A (100)-oriented surface of La₃Co intermetallic in Pnma (d_slab = 3.5 Å) was studied in PBEsol, where its density of states within about 0.2 eV of the Fermi level equals 2.011 states/eV per atom.

Within r²SCAN, the hafnium titanium niobium nitride Hf₂TiNbN₄ in R3m is found to have a density of states within about 0.2 eV of the Fermi level of 0.344 states/eV per atom.

A (100)-oriented surface of strontium copper oxide Sr₂Cu₃O₅ in Cmmm (d_slab = 7.8 Å) was studied in BLYP, where its density of states within about 0.2 eV of the Fermi level equals 0.768 states/eV per atom.

the yttrium niobium oxide YNb₂O₆ in C2/m was studied in r2SCAN+D3(BJ), where its density of states within about 0.2 eV of the Fermi level equals 0.449 states/eV per atom.

A (10-10) film of Nb4V2C3 (about 9 Å thick ({11-20} on the underlying hexagonal axes)) was studied in HSE06, where its density of states within about 0.2 eV of the Fermi level equals 0.382 states/eV per atom.

Within HSE06, a (0001)-oriented surface of Sc₃Ga intermetallic in P6₃/mmc (d_slab = 9.8 Å) is found to have a density of states within about 0.2 eV of the Fermi level of 0.957 states/eV per atom.

The (001) surface of TaRu2 in I41/amd (18.0 Å film) was studied in HSE06, where its density of states within about 0.2 eV of the Fermi level equals 0.621 states/eV per atom.

A (110)-oriented surface of NbPdGa intermetallic in I4mm (d_slab = 8.2 Å) was studied in HISS, where its density of states within about 0.2 eV of the Fermi level equals 0.511 states/eV per atom.

Mg₃PtAu₂ intermetallic in P4/mmm was studied in LDA, where its density of states within about 0.2 eV of the Fermi level equals 0.321 states/eV per atom.

Within r²SCAN, a (110)-oriented surface of lanthanum zinc silicide LaZnSi in I4₁md (d_slab = 4.5 Å) is found to have a density of states within about 0.2 eV of the Fermi level of 0.608 states/eV per atom.

A (110)-oriented surface of ordered CoGa₀.₇₅Al₀.₂₅ in P4/mmm (d_slab = 10.0 Å) was studied in LDA, where its density of states within about 0.2 eV of the Fermi level equals 0.623 states/eV per atom.

Within HSE06, a (101)-oriented film of Ta₅W₄Zn intermetallic (~13 Å thick ({510} of the parent cubic lattice), outermost Ta replaced by V) is found to have a density of states within about 0.2 eV of the Fermi level of 0.504 states/eV per atom, a spin polarisation near the Fermi level of 10.37 % and a largest spin moment on one atom of 2.268 μB.

Within BLYP, Ni2AuZn in I-4m2 is found to have a density of states within about 0.2 eV of the Fermi level of 0.969 states/eV per atom and a mean Fermi velocity of 2.601 10⁵ m/s.

Within PBEsol, a (101)-oriented surface of iridium silicide Ir₃Si in I4/mcm (d_slab = 10.9 Å) is found to have a density of states within about 0.2 eV of the Fermi level of 0.784 states/eV per atom.

A (110)-oriented surface of Zr₄CN₃ in P4/mmm (d_slab = 4.6 Å) was studied in LDA, where its density of states within about 0.2 eV of the Fermi level equals 0.472 states/eV per atom.

Within vdW-DF-cx, the (100) surface of SrRuGe3 in I4mm (8.9 Å film) is found to have a density of states within about 0.2 eV of the Fermi level of 0.653 states/eV per atom.

The (100) surface of Ta5Co in C2/m (19.2 Å film) was studied in PBEsol, where its density of states within about 0.2 eV of the Fermi level equals 1.000 states/eV per atom.

A (100)-oriented surface of double perovskite SFMO in I4/m (d_slab = 5.5 Å) was studied in LDA, where its density of states within about 0.2 eV of the Fermi level equals 0.437 states/eV per atom, its spin polarisation near the Fermi level equals -99.92 % and its largest spin moment on one atom equals 3.456 μB.

AuZn₂Ga intermetallic in P4/mmm was studied in LDA, where its density of states within about 0.2 eV of the Fermi level equals 0.264 states/eV per atom and its mean Fermi velocity equals 10.12 10⁵ m/s.

The (110) surface of VW2Cr3 in P4/mmm (4.2 Å film) was studied in HSE06, where its density of states within about 0.2 eV of the Fermi level equals 1.042 states/eV per atom.

BaAgSi in P63/mmc was studied in PBEsol, where its density of states within about 0.2 eV of the Fermi level equals 0.801 states/eV per atom, its shear modulus (Hill average) equals 21.14 GPa, its Young's modulus (Hill average) equals 55.85 GPa, its elastic constant C11 equals 90.16 GPa, its elastic constant C12 equals 53.38 GPa and its elastic constant C13 equals 30.53 GPa.

Within LDA, the calcium rhodium nickel silicide CaRhNiSi₂ in I4̄m2 is found to have a density of states within about 0.2 eV of the Fermi level of 0.579 states/eV per atom.

A (110)-oriented surface of gold indium antimonide AuInSb in F4̄3m (d_slab = 7.1 Å) was studied in HSE06 (remark: doubtful), where its density of states within about 0.2 eV of the Fermi level equals 0.380 states/eV per atom.

A (0001)-oriented surface of Mg₄Pt₃ intermetallic in R3̄m (d_slab = 14.1 Å) was studied in HSE06 (remark: doubtful), where its density of states within about 0.2 eV of the Fermi level equals 0.307 states/eV per atom.